DFT results

crystal	space group	case	functional	remark	result
α-quartz SiO2(0001) with 9.7 geminal silanols per nm²	-	ordered monolayer of the aminosilane C15H36N2Si (O-H* + R-SiMe2(NMe2) → O-SiMe2R* + HNMe2, R = 11-aminoundecyl), 2.44 molecules per nm², 2 per cell	rev-vdW-DF2	this kind of calculation missed its lab check; such changes were mostly too negative	vacuum level shift ΔE_vac on coating, excluding band bending -0.62 eV
(Zn, Zr) co-doped layered hexagonal AlN with 16.7% Zn and 16.7% Zr on the cation sites, layers held flat	-	clamped to the wurtzite phase's (0001) plane at -2% biaxial strain, one quasi-random Al32Zn8Zr8N48 cell	HSE06 on r2SCAN+rVV10 geometries	not checked against measurements	ΔE vs. wurtzite film 441.2 meV per formula unit
O-site N with added H close to the a-HfO2/a-In2O3 interface	-	2.3 Å into the amorphous In2O3 from interface 1	r2SCAN	one site in one model; includes a wider rearrangement of the stack; the passivant doesn't stay bonded at the defect; not checked against measurements	energy released on binding a free H atom, with the defect in charge state +4 both before and after 2.91 eV; energy released on binding a free H atom, with the defect in charge state +3 both before and after 3.83 eV
hydroxylated wurtzite ZnO(0001) surface with a bridging OH density of 5.6 nm⁻²	-	reaction O-H* + AlMe2(OiPr) → O-AlMe(OiPr)* + CH4 (first ligand exchange), 1.08 nm² cell	transition-state theory on r2SCAN+rVV10	this method missed its lab check on barriers; the polar slab has an unscreened field	log10 k (s⁻¹) for barrier crossing starting from an intermediate, 100 °C -0.2; log10 k (s⁻¹) for barrier crossing starting from an intermediate, 200 °C 2.5; log10 k (s⁻¹) for barrier crossing starting from an intermediate, 300 °C 4.3; log10 k (s⁻¹) for barrier crossing starting from an intermediate, 400 °C 5.5
HfO2 (polar orthorhombic Pca2₁) doped with Pr on 18.8% of the cation sublattice and charge-balanced by vacancies on 4.69% of O sites	-	stress-free, one quasi-random Hf26Pr6O61 cell	LDA	the polar phase is strongly distorted	direction-averaged clamped-strain static permittivity 22.9; ε_aa(0) at fixed strain, a being the long axis 21.7; ε_22(0), electronic plus ionic, at fixed strain 23.7; ε_cc(0) at fixed strain, c being the polar axis 23.3
ordered PbZr0.5Ti0.5O3	#160	Cd_Ti defect	DD-RSH-CAM	this charge state isn't settled	minimum Cd–O interatomic distance in charge state +2 2.13 Å; Cd off-site displacement, q = +2 0.12 Å; minimum Cd–O interatomic distance in charge state -2 2.15 Å; Cd off-site displacement, q = -2 0.05 Å
H/4H-SiC(11-20) at 14.9 H per nm², starting from the bare surface	-	1.07 nm² cell	RPBE//r2SCAN+rVV10	r2SCAN+rVV10 missed its lab check on level shifts	ΔV_vac relative to the unmodified surface, referenced to the bulk-like potential in the slab interior -0.87 eV
hydroxylated α-Al2O3(0001), with 15.3 bridging OH per nm²	-	W atom (in F4W; bonded to 4 F, and to 3 O of the surface) of the adsorbed product of the step O-H* + O-WF5* → (O)2WF4* + HF (earlier: WF6 binds at O-H and loses F as HF), coverage 0.73 per nm²	r2SCAN ΔSCF on r2SCAN+rVV10 geometries	not checked against measurements; the product may have lower forms; less sure for a transition metal in a compound	initial-state contribution to the W 4f7/2 core-level shift relative to W bonded to 6 F in gas-phase WF6 -3.23 eV
supported Co_6 cluster on bare hex-La2O3(0001)	-	lowest form found, unreacted with the surface	rev-vdW-DF2	the same calculation in r2SCAN+rVV10 missed its lab check	E_b/n relative to isolated adatoms (positive = attractive) 1.96 eV; adatom detachment energy (one atom, final state an isolated adatom) 2.48 eV; excess energy per atom relative to the bulk metal 1.71 eV; average binding energy per atom of the supported cluster, free-atom reference (positive = bound) 3.46 eV; E_4 + E_2 − E_N (adsorbed clusters, N the total number of atoms) 2.35 eV; E_3 + E_3 − E_N (adsorbed clusters, N the total number of atoms) 2.11 eV
elementary step Si2H6* → SiH3SiH2* + H* on the Rh(111) surface precovered by 2.5 Me-amd nm⁻²	-	1.57 nm² cell, Me-amd: N,N'-dimethylacetamidinate	RPBE//rev-vdW-DF2	not checked against measurements; it may split as it lands; an adsorbate has partly split	surface reaction energy ΔE, each adsorbate in its own cell -2.53 eV
amorphous Ga-Zn oxide (Ga:Zn = 1:5)	-	O atom (neighbours Ga at 1.81 Å (which has 4 O), Zn at 1.96 Å (4 O), Zn at 2.08 Å (5 O)), defect-free, quenched sample 6, rearranged to a lower form, 1 eV broadening, energy scale calibrated to ZnO's measured peak	LAK with a full core hole on r2SCAN geometries	such values missed their lab check; a learned potential made the glass	O K-edge XANES onset energy at σ = 0.25 Mb 531.95 eV; O K-edge XAS centroid (528–548 eV) 538.35 eV; O K-edge absorption peak energy (single peak) 534.4 eV
tungsten	#223	I_i defect, most stable site, I next to 9 W, host W displaced off the lattice sites	r2SCAN	-	energy quantum of the softest of the three localised iodine vibrations with the host held fixed 20 meV; second-lowest of the three local vibrational mode energies of I (host atoms fixed) 28 meV; ħω_max of the three I modes (fixed host) 35 meV
β-Si3N4(0001) with surface group densities of 6.0 nm⁻² for NH2 and 6.0 nm⁻² for NH	-	etch step (*N)SiF3 + PF3(g) → *N(PF2) + SiF4(g) (PF3 breaking the last Si-N back bond; once the site has reacted with 2 HF), 1.50 nm² cell	RPBE//r2SCAN+rVV10	not checked against measurements	ΔE_ads prior to reaction (< 0 when bound) 0.14 eV; ΣE(isolated products) − ΣE(isolated reactants) 0.08 eV; energy of reaction for the most favourable site examined, with reactants and products at infinite separation -0.20 eV; ΔE_rxn from isolated reactants to adsorbed products (before desorption) 0.50 eV
aqueous [Sn(C6H4O2)2(H2O)2] complex	-	distorted octahedral, singlet, ligand bound by 4 phenolic O; ligand, in any protonation state: catecholate	ωB97M-V/SMD//B3LYP-D4 with no outer waters	-	highest occupied MO energy -7.944 eV; LUMO level (possibly a diffuse orbital) 0.238 eV; solvation energy from a continuum solvent model -183.9 kJ mol⁻¹; μ 14.76 D
single B adatom on clean NiSi(010) (Pnma setting with b as the shortest axis)	-	-	rev-vdW-DF2	not checked against measurements; it lies within the top layers, so is no ordinary adatom; probably depends on the cell's size; the thin slab distorts; the surface is metastable, as it has a lower form	adsorption energy relative to the free atom (negative = bound) -5.861 eV
aqueous In(OH)F(H2O)-OIn(OH)2(H2O) + HF2⁻ reaction (In–O cleavage, In2O3 cluster model)	-	3 further explicit waters, etchant at 1 mol/L, a path on which the metal first binds the new group	r2SCAN-D4/SMD//B3LYP-D4	this method missed its lab check; the change with temperature is unreliable; the metal has fewer neighbors than in many solids, so may react far more easily than its film; the metal may hold too few waters; ωB97M-V's barriers on metals are below measured ones; forms with a further bridge, which can be much lower, were left out	log10 of the reaction rate per bond in 1/s from the Eyring equation at 80 °C with 1 M etchant 6.7